Computed values

At the DFT-PBEsol level, orthorhombic Mg2Zn3O5 (No. 44) (biaxially strained by +1% in the (001) plane, cell otherwise fixed) shows an effective mass of electrons of 0.23 mₑ.
According to PBEsol+D3(BJ), rhombohedral In8TeSSe6 (No. 160) (-2% equibiaxial strain in (0001)) has an effective mass of electrons of 0.09 mₑ.
At the PW91 level, an isolated sheet of SnGeSe2 (remark: doubtful: the k-points may have missed a band edge, or a crossing of bands) shows an effective mass of electrons of 1.11 mₑ.
At the DFT-PBE level, cubic Pb2FeH6 (No. 225) shows an effective mass of electrons of 0.68 mₑ.
At the revPBE level, tetragonal HfZr3S8 (No. 121) (external pressure of 0.5 GPa) shows an effective mass of electrons of 0.27 mₑ.
At the DFT-PBEsol level, rhombohedral Ga2InN3 (No. 146) shows an effective mass of electrons of 0.10 mₑ.
At the DFT-PBE level, tetragonal Pb2HfTiO6 (No. 99) (-0.75% equibiaxial strain in (100)) (remark: doubtful) shows an effective mass of electrons of 0.61 mₑ.
According to DFT (LDA), B1 strontium telluride has an effective mass of electrons of 0.32 mₑ.